Calculated properties

face-centered cubic Rh
functional: PBEsol
density of states within about 0.2 eV of the Fermi level: 1.272 states/eV per atom
mean Fermi velocity: 6.198 10⁵ m/s
shear modulus (Hill average): 175.0 GPa
Young's modulus (Hill average): 438.9 GPa
elastic constant C11: 471.1 GPa
elastic constant C12: 209.9 GPa
experiment: shear modulus = 150 GPa (fcc, 293 K), Young's modulus = 379 GPa (fcc, 293 K), C11 = 413 GPa (fcc, 300 K), C12 = 194 GPa (fcc, 300 K)

CoFe (#65), -0.5% uniaxial deformation along [001]
functional: SCAN
density of states within about 0.2 eV of the Fermi level: 0.487 states/eV per atom
mean Fermi velocity: 5.725 10⁵ m/s
spin polarisation near the Fermi level: -43.70 %
largest spin moment on one atom: 2.778 μB
energy relative to the unstrained cell: 0.486 meV/atom
uniaxial stress, positive in tension: -1.549 GPa
experiment: unstrained CoFe (CuZn type, Pm-3m): ordered moment = 3 μB (for Fe, ordered state)

CoMnO6Sn2 (#146), under biaxial strain of +3% in the (0001) plane
functional: PBE
remark: not the ground state; doubtful
density of states within about 0.2 eV of the Fermi level: 0.098 states/eV per atom
spin polarisation near the Fermi level: 42.79 %

AuO2 (Cmcm), +3% biaxial strain in the (001) plane, other dimensions held
functional: r²SCAN+rVV10
density of states within about 0.2 eV of the Fermi level: 0.759 states/eV per atom

hcp Sn (#194), hcp (A3) input geometry
functional: TPSS
density of states within about 0.2 eV of the Fermi level: 0.527 states/eV per atom
mean Fermi velocity: 12.20 10⁵ m/s
energy relative to the P63/mmc structure: -70.68 meV/atom

AlV2Zn (#123), lattice parameters set to Mn2ZnAl values
functional: PBE
density of states within about 0.2 eV of the Fermi level: 0.644 states/eV per atom
mean Fermi velocity: 3.246 10⁵ m/s

Nb2S5 (I4/mmm)
functional: optB88-vdW
density of states within about 0.2 eV of the Fermi level: 0.464 states/eV per atom

Ag3Cu2NiSn2 (Amm2), -2.25% biaxial strain in the (010) plane
functional: LDA
density of states within about 0.2 eV of the Fermi level: 0.399 states/eV per atom

ordered Zr0.25Ti0.75Si (#47)
functional: PBEsol
density of states within about 0.2 eV of the Fermi level: 0.551 states/eV per atom

Ag3H4LiNi2 (#38)
functional: PBE
density of states within about 0.2 eV of the Fermi level: 0.246 states/eV per atom

Ag2Al3 (P-3m1)
functional: PBE
density of states within about 0.2 eV of the Fermi level: 0.358 states/eV per atom

Si2Sn2Sr (#164), +2.25% uniaxial deformation along [0001]
functional: LDA
remark: doubtful
density of states within about 0.2 eV of the Fermi level: 0.267 states/eV per atom

Ag2InMg (#225)
functional: PBE+D3(BJ)
density of states within about 0.2 eV of the Fermi level: 0.213 states/eV per atom
mean Fermi velocity: 13.95 10⁵ m/s

CHf3N3V (#107), under biaxial strain of -0.5% in the (001) plane
functional: PBE
remark: doubtful
density of states within about 0.2 eV of the Fermi level: 0.434 states/eV per atom
energy relative to the unstrained cell: 1.094 meV/atom
mean in-plane stress, positive in tension: -3.152 GPa

Al3AsN2 (#156)
functional: LDA
density of states within about 0.2 eV of the Fermi level: 0.187 states/eV per atom

PtRu4 (#164), under biaxial strain of -2% in the (0001) plane
functional: r2SCAN
density of states within about 0.2 eV of the Fermi level: 0.842 states/eV per atom
energy relative to the unstrained cell: 23.11 meV/atom
mean in-plane stress, positive in tension: -14.16 GPa